potassium hydride [Fm-3m], K-site Nd (NdK), in equilibrium with the host's decomposition products
functional: r2SCAN with HSE06 band edges
energy of formation for net charge +2 with the electron chemical potential at the VBM: -3.76 eV
energy of formation for net charge +1 with the electron chemical potential at the VBM: -1.34 eV
energy of formation for net charge 0 with the electron chemical potential at the VBM: 2.15 eV
energy of formation for net charge -1 with the electron chemical potential at the VBM: 6.53 eV

HgBeTe2 [I-42d], Te vacancy, in the growth that favours it most
functional: r2SCAN+rVV10 with HSE06 band edges
energy of formation for net charge +2 with the electron chemical potential at the VBM: 1.03 eV
energy of formation for net charge +1 with the electron chemical potential at the VBM: 1.88 eV
energy of formation for net charge 0 with the electron chemical potential at the VBM: 1.71 eV
energy of formation for net charge -1 with the electron chemical potential at the VBM: 2.86 eV
energy of formation for net charge -2 with the electron chemical potential at the VBM: 3.49 eV

BiCuW<sub>2</sub>O<sub>8</sub> [P-1], H in an interstitial position (H<sub>i</sub>), at the allowed chemical potentials that minimize its formation energy
functional: r2SCAN with HSE06 band edges
energy of formation for net charge +1 with the electron chemical potential at the VBM: -0.22 eV
energy of formation for net charge 0 with the electron chemical potential at the VBM: 1.46 eV
energy of formation for net charge -1 with the electron chemical potential at the VBM: 3.30 eV

zinc telluride [P6<sub>3</sub>mc], Te-site I (ITe), 2b site at fractional coordinates 1/3, 2/3, 0.84, optimal growth conditions for forming this defect
functional: r2SCAN+rVV10 with HSE06 band edges
remark: further charges may be stable
energy of formation for net charge +1 with the electron chemical potential at the VBM: -0.42 eV
energy of formation for net charge -1 with the electron chemical potential at the VBM: 4.07 eV

Ca5MgTe6 [C2/m], F on Te's site, site 4i at 0.26 0 0.74, in the growth that favours it most
functional: r2SCAN+rVV10 with HSE06 band edges
energy of formation for net charge +1 with the electron chemical potential at the VBM: 0.31 eV
energy of formation for net charge 0 with the electron chemical potential at the VBM: 2.40 eV
energy of formation for net charge -1 with the electron chemical potential at the VBM: 4.57 eV

zinc-blende gallium arsenide [F-43m], Pt in an interstitial position (Pt<sub>i</sub>), at the allowed chemical potentials that minimize its formation energy
functional: r2SCAN with HSE06 band edges
remark: further charges may be stable
energy of formation for net charge +3 with the electron chemical potential at the VBM: 3.34 eV
energy of formation for net charge +1 with the electron chemical potential at the VBM: 2.52 eV
energy of formation for net charge 0 with the electron chemical potential at the VBM: 2.77 eV

ordered Hg<sub>0.125</sub>Cd<sub>0.875</sub>Te [F-43m], Te-on-Cd antisite defect (TeCd), 24g position, fractional coordinates 0.0, 0.25, 0.25, growth environment where the defect forms most readily
functional: r2SCAN+rVV10 with HSE06 band edges
remark: further charges may be stable
energy of formation for net charge +2 with the electron chemical potential at the VBM: 0.84 eV
energy of formation for net charge +1 with the electron chemical potential at the VBM: 1.03 eV
energy of formation for net charge 0 with the electron chemical potential at the VBM: 1.46 eV

zinc-blende cadmium telluride, Cd-site Y (YCd), at the allowed chemical potentials that minimize its formation energy
functional: r2SCAN+rVV10 with HSE06 band edges
energy of formation for net charge +1 with the electron chemical potential at the VBM: 0.00 eV
energy of formation for net charge 0 with the electron chemical potential at the VBM: 1.56 eV